First-principles data

HSE06 gives In₂CuPSe₂ [I4̄m2, tetragonal] (temperature: 300) a HSE06 κph(300 K) along the crystallographic c axis from the Peierls–Boltzmann equation of 6.21 W/(m K).
HSE06 gives SnCo₂Ti₂Te [P4̄m2, tetragonal] (temperature: 300) a HSE06 κph(300 K) along the crystallographic c axis from the Peierls–Boltzmann equation of 19.54 W/(m K).
HSE06 predicts that barium hexafluorostannate (BaSnF₆) [R3̄, rhombohedral] (temperature: 300) has a HSE06 κph(300 K) along the crystallographic c axis from the Peierls–Boltzmann equation of 1.09 W/(m K).
HSE06 gives NaSi₂P₃ [Cmc2₁, orthorhombic] (temperature: 300) a HSE06 κph(300 K) along the crystallographic c axis from the Peierls–Boltzmann equation of 4.73 W/(m K).
HSE06 predicts that 4H-zinc(II) sulfide (temperature: 300) has a HSE06 κph(300 K) along the crystallographic c axis from the Peierls–Boltzmann equation of 29.82 W/(m K). When ZnS (phase not stated) is measured, the thermal conductivity is 27 W/(m K) (polycrystal, CVD, multispectral grade).
HSE06 gives AlGe2P [Pmm2] (temperature: 300) a HSE06 κph(300 K) along the crystallographic c axis from the Peierls–Boltzmann equation of 26.32 W/(m K) and an increase in lattice thermal conductivity on isotopic purification at 300 K (HSE06) of 7.7 %.
HSE06 predicts that SrCs₂GeO₄ [P2₁/c, monoclinic] (temperature: 300) has a HSE06 κph(300 K) along the crystallographic c axis from the Peierls–Boltzmann equation of 0.68 W/(m K).
HSE06 gives ilmenite-type MgSnO3 [R-3] (temperature: 300) a HSE06 κph(300 K) along the crystallographic c axis from the Peierls–Boltzmann equation of 12.43 W/(m K). Experimentally, MgSnO3 (phase not stated) has a thermal conductivity of 0.0808 W/(cm K) (321.7 K, bulk density 5.18 g/cm3, water absorption 0.26%).